PET-OMat-S (machine-learned potential) predicts that ordered Mg<sub>0.75</sub>Zn<sub>0.25</sub>ZrBi [I4mm] has a min. optical phonon freq. at Γ (imag. as negative) of 47.38 cm-1.
r²SCAN gives MgZn5O6 [P-3m1] (at 6 GPa) a min. optical phonon freq. at Γ (imag. as negative) of 73.57 cm-1, a relative permittivity ε<sub>r</sub> (electronic contribution, averaged over directions) of 4.327, a mean long-wavelength refractive index of 2.080 and a n<sub>e</sub> − n<sub>o</sub> of -0.018.
optB88-vdW predicts that In4Al3P6Sb [Cm] has a directionally averaged hole effective mass (harmonic mean) of 0.229 m0.
r²SCAN gives Al<sub>2</sub>GaP<sub>3</sub> [Immm] (on the lattice of GaAl2As3) a min. optical phonon freq. at Γ (imag. as negative) of -61.82 cm-1.
HSE06 predicts that ordered Al<sub>0.25</sub>In<sub>0.25</sub>Ga<sub>0.5</sub>As<sub>0.75</sub>Sb<sub>0.25</sub> [Amm2] has an E<sub>form</sub> of -0.36 eV per atom.
BEEF-vdW predicts that CdZnHgSe<sub>3</sub> [Cc] has an E<sub>form</sub> of -0.47 eV per atom.
r²SCAN+D4 predicts that LiO<sub>2</sub>Cl [Cmcm] (remark: doubtful) has a directionally averaged hole effective mass (harmonic mean) of 4.330 m0.
AM05 predicts that Ta<sub>2</sub>ZrGe<sub>2</sub>Si<sub>4</sub> [C222] (remark: doubtful: it includes the strain energy of another functional's geometry) has an E<sub>form</sub> of -0.57 eV per atom.
SevenNet-l3i5 (machine-learned potential) predicts that Sn<sub>8</sub>PtHg<sub>3</sub> [Pm-3m] has a min. optical phonon freq. at Γ (imag. as negative) of 26.78 cm-1.
SevenNet-l3i5 (machine-learned potential) predicts that TaNiP<sub>2</sub> [P6<sub>3</sub>/mmc] (remark: without LO-TO splitting) has a highest Γ-point phonon frequency of 386 cm-1.
LC-ωPBE predicts that CdSrCs<sub>2</sub>Cl<sub>6</sub> [Fm-3m] has a computed E<sub>gap</sub> of 11.13 eV.
r²SCAN+D3(BJ)-ATM gives MoTi<sub>3</sub> [Cmmm] an electronic DOS in a window of about ±0.2 eV centered on the Fermi energy of 1.361 states/eV per atom.